Computed values

formula & symmetry & case & method & remark & result & experimental value \\
\hline
NaCl-type HgS & - & initially R3m & r²SCAN & - & density of states within about 0.4 eV of the Fermi level 0.321 states/eV per atom & - \\
trigonal TiO₂ & P3₁21 & in the SnO₂ lattice & GLLB-SC & - & theoretical band gap 6.1 eV & unstrained TiO2 (phase not stated): band gap = 3.2 eV (bulk) \\
monoclinic ordered Hf₀.₅Zr₀.₅GeO₄ & Cm & - & r²SCAN & doubtful: it includes the strain energy of another functional's geometry & formation energy -2.7 eV/atom & - \\
Ca3ZnO4 & R-3m & - & rigid-ion Morse (force field) & - & elastic Debye temperature 516.0 K & - \\